{"compound": "the reaction Ir(acac)(CO)2* → Ir(CO)2* + acac* on Ir(111) precovered with 3.7 NH per nm²", "system": "1.61 nm² cell, acac: acetylacetonate", "method": "rev-vdW-DF2", "remark": "this method missed its lab check on clean surfaces' barriers; the layer has a lower arrangement that the search missed; the barrier may be far too high, as the path may not begin at the reactant's lowest pose; the layer rearranges into a higher form than its reference, and a lower one may exist; the search may have missed a lower arrangement of the layer; DFT didn't follow the whole path", "Ea from the adsorbed reactant [eV]": 1.52, "apparent activation energy relative to the gas-phase reactant [eV]": -1.11, "ΔETS relative to the clean surface (gas-phase reference for both) [eV]": 0.72}